DFT results

Q: What does hybrid DFT (HSE06) give for trigonal NaLiZnTe2 in P3m1, no. 156?
A: The formation energy is -0.9 eV atom⁻¹.

Q: What does WC give for Bi2Ir2O7 pyrochlore?
A: The average volume per atom is 13 Å³ per atom.

Q: What does hybrid DFT (HSE06) give for trigonal Mg3Zn5S6Se2 in P3m1, no. 156?
A: The computed minimum direct band gap is 2.834 eV.

Task: estimate the DFT (r2SCAN) result for La2Au2CuPt3 in Cm (+2.4% biaxial strain in the (001) plane, other dimensions held) (remark: doubtful).
Answer: DOS near E_F (about ±0.2 eV) 0.297 states/eV per atom

Task: estimate the PBEsol+DMFT result for trigonal MoW3S7Te in P3m1, no. 156.
Answer: largest paramagnetic-state d-shell local moment at long times 0.000 μ_B and largest instantaneous d-electron local moment 1.730 μ_B

Q: What does DFT (r2SCAN) give for SbNi2GaO6 in R3?
A: The Debye temperature from elastic constants is 578.5 K.

Q: What does SCAN0 give for triclinic MgPb3TeS2Se in P1, no. 1 (1 GPa)?
A: The computed band-gap energy is 1.7 eV.

Q: What does DFT-LDA give for rhombohedral Ti2WCo6Ni3 in R3m, no. 160 (remark: doubtful: it includes the strain energy of another functional's geometry)?
A: The formation energy is -0.3 eV atom⁻¹.

Q: What does DFT (r2SCAN) give for HfGeSi2O8 in P3 (+0.8% biaxial strain in the (0001) plane)?
A: The ε_⊥ (normal to the (0001) plane) is -0.225 %.

Q: What does DFT (PBEsol) give for NbCu2CoAl2 in Pmma (-1% uniaxial strain along [010])?
A: The DOS near E_F (about ±0.4 eV) is 0.560 states/eV per atom, the strain energy per atom is 0.335 meV/atom and the applied uniaxial stress (σ > 0 for tension) is -0.810 GPa.

Task: estimate the HISS result for monoclinic C7H5P in Pc, no. 7 (0.5 GPa).
Answer: computed minimum direct band gap 4.256 eV

Task: estimate the PBE0 result for AlBN2 in P3m1 (-0.75% biaxial strain in the (0001) plane).
Answer: computed minimum direct band gap 7.420 eV

Task: estimate the DFT (PBEsol) result for SrCoCuZn in R3m.
Answer: total magnetic moment per atom 0.1 μ_B/atom

Task: estimate the optB88-vdW result for trigonal In5Ga3Se7S in P3m1, no. 156 (1 GPa).
Answer: computed minimum direct band gap 0.504 eV

Q: What does PET-OMat-S (machine-learned potential) give for tetragonal SnSe in I4/m, no. 87 ((001) plane strained biaxially by -0.8%)?
A: The strain energy per atom is 0.247 meV/atom and the half-trace of the in-plane stress tensor (compression negative) is -0.143 GPa.

Task: estimate the DFT-LDA result for LiVPtCd in F-43m.
Answer: computed minimum direct band gap 0.460 eV

Task: estimate the v2-sregTM result for monoclinic Na2ScBiSe2S2 in P2/m, no. 10 (remark: doubtful).
Answer: average electron effective mass 0.80 m0

Q: What does DFT (PBEsol) give for tetragonal FeGa4 in P4/mmm, no. 123?
A: The average volume per atom is 16 Å³ per atom.

Q: What does DFT (r2SCAN) give for monoclinic BiInSb2Te6 in C2, no. 5 (C2 chemical order, 58% hetero-pairs)?
A: The DOS near E_F (about ±0.4 eV) is 0.422 states/eV per atom.

Q: What does DFT (PBEsol) give for hexagonal Mg2ZnBN3 in P63/mmc, no. 194?
A: The bulk modulus B_0 is 117 GPa.

Q: What does DFT (PBEsol) give for theta-TaN ((10-10) plane strained biaxially by -1.2%)?
A: The DOS near E_F (about ±0.2 eV) is 0.033 states/eV per atom, the strain energy per atom is 8.057 meV/atom and the half-trace of the in-plane stress tensor (compression negative) is -10.36 GPa.

Task: estimate the rSCAN result for rhombohedral Pb3Ge5 in R3m, no. 160 (remark: doubtful: it includes the strain energy of another functional's geometry).
Answer: formation energy 0.2 eV atom⁻¹

Task: estimate the DFT (r2SCAN) result for orthorhombic Rb2ZnS2 in Ibam, no. 72 (remark: doubtful).
Answer: hole conductivity effective mass (directional harmonic mean) 2.063 m0

Task: estimate the r2SCAN+rVV10 result for GeSn2Zn3O6 in P4mm (at 3 GPa).
Answer: computed minimum direct band gap 2.003 eV

Task: estimate the DFT (PBEsol) result for tetragonal Mg2SnSiN4 in I-4, no. 82 ((001) plane strained biaxially by -1.5%).
Answer: average volume per atom 12 Å³ per atom

Q: What does HSE06+D3(BJ) give for orthorhombic C14H9I in Pnma, no. 62 (3 GPa) (remark: without LO-TO splitting)?
A: The highest phonon wavenumber at q = 0 (without LO–TO splitting) is 3254 1/cm.

Task: estimate the OFR2 result for orthorhombic Pd6CoAl2 in Fmmm, no. 69.
Answer: total magnetic moment per atom 0.3 μ_B/atom

Task: estimate the DFT (PBEsol) result for Ti2MnRh2NiGa2 in P-4m2.
Answer: elastic constant C33 278.4 GPa, elastic constant C44 111.8 GPa, polycrystalline Poisson's ratio ν (Hill average) 0.321, speed of sound (longitudinal, polycrystalline) 6.048 km s⁻¹, transverse acoustic velocity v_T in polycrystalline form 3.108 km s⁻¹ and Debye temperature from elastic constants 440.2 K

Q: What does vdW-DF-cx give for orthorhombic SrAuSn2 in Cmcm, no. 63 (+1% [100] uniaxial strain)?
A: The computed band-gap energy is 0.0 eV.

Q: What does SevenNet-l3i5 (machine-learned potential) give for PdTl6 in P4/mmm (remark: without LO-TO splitting)?
A: The highest phonon wavenumber at q = 0 (without LO–TO splitting) is 76 1/cm.

Q: What does PET-MAD-S 1.6 (machine-learned potential) give for monoclinic Li2HgSiSe3Te in Cm, no. 8?
A: The lowest q = 0 optical phonon frequency ν_opt (minus sign if imaginary) is 36.73 1/cm.

Q: What does DFT (PBEsol) give for tetragonal CoNi in P4/nmm, no. 129?
A: The formation energy is 0.0 eV atom⁻¹.